Cl$_3$LiZn (space group No. 36), two-dimensional structure, 2 layers
functional: HSE06+D3(BJ)
conduction band minimum below the vacuum level: 2.64 eV

AgF$_6$RbSi (space group No. 149), neutral Si self-interstitial, 27-atom cell
functional: hybrid DFT (HSE06)
calculated largest gap near E$_F$: 2.127 eV
calculated energy gap between occupied and unoccupied states: 1.866 eV

Sr2Ag4SnGe3 (space group P-4m2), neutral Ge-on-Ag antisite (site 3 of 3), 30-atom cell
functional: rev-vdW-DF2
N(E) within ~0.4 eV of E$_F$: 0.387 states/eV per atom

Hf$_4$Se$_9$SnTe (space group No. 8), neutral missing Se atom (site 9 of 9), 30-atom cell, from the pure elements
functional: r²SCAN+rVV10
remark: doubtful: it includes the strain energy of another functional's geometry
E$_{form}$: 3.37 eV

Ir$_4$Ru (space group No. 166), (10$\bar{1}$1) face, 4.7 Å film
functional: DFT (LDA)
N(E) within ~0.2 eV of E$_F$: 1.461 states/eV per atom

Zr2Si (space group I4/mcm)
functional: OFR2
N(E) within ~0.4 eV of E$_F$: 0.578 states/eV per atom

GeOZr$_3$ (space group No. 63), (110) face, 13.4 Å film
functional: DFT (r2SCAN)
average nearest-neighbor distance ⟨d$_{NN}$⟩: 2.352 Å
slab thickness between the outermost nuclei: 12.29 Å
closest atom–atom distance: 2.199 Å

ordered AlP$_{0.2}$Sb$_{0.8}$ (space group No. 82), neutral missing P atom, 40-atom cell
functional: DFT (r2SCAN)
remark: doubtful: the cell's symmetry or starting geometry may have kept it from a lower structure
displacement d$_{max}$ of the most displaced host atom: 0.301 Å

Co$_2$GeMg$_2$ (space group No. 127), substitutional In on the Ge site, 25% In
functional: hybrid DFT (HSE06)
remark: doubtful: this method may have relaxed the cell to another structure than the given one
N(E) within ~0.4 eV of E$_F$: 0.317 states/eV per atom
spin polarisation near the Fermi level: -27.77 %
net magnetic moment of the simulation cell (spin only): 14.19 μB
largest local magnetic moment (spin contribution): 1.924 μB

As$_2$Ge$_2$Mg$_2$PSb (space group No. 5)
functional: DFT (LDA)
E$_f$: -0.20 eV atom⁻¹

Au$_3$CuMg$_2$ (space group No. 65), (010) face, 6.7 Å film
functional: MS-B86bl
E$_{vac}$ − E$_F$: 4.20 eV

tetragonal barium tungsten oxide, substitutional Ir on the W site, 1 in 4
functional: hybrid DFT (HSE06)
calculated energy gap between occupied and unoccupied states: 1.835 eV
net magnetic moment of the simulation cell (spin only): 1 μB
largest local magnetic moment (spin contribution): 0.464 μB